Simulation summary

crystal & symmetry & system & theory & result \\
\hline
SrScSb & I4/mmm & - & r2SCAN & volume 30.4 Å³/atom \\
Ga8SrY & #12 & - & PBEsol & energy of formation -0.42 eV/atom \\
Hg3Mg2S6Zn & #156 & at 1 GPa & HSE06 & calculated smallest direct gap 1.518 eV; hole mass (harmonic mean over directions) 0.444 m_e \\
GeS2Sr & #123 & - & r2SCAN & elastic constant C13 19.37 GPa; elastic constant C33 142.6 GPa; elastic constant C44 20.62 GPa; Poisson's ratio (Hill average) 0.257; longitudinal speed of sound in a polycrystal 5.239 km/s; transverse speed of sound in a polycrystal 2.998 km/s \\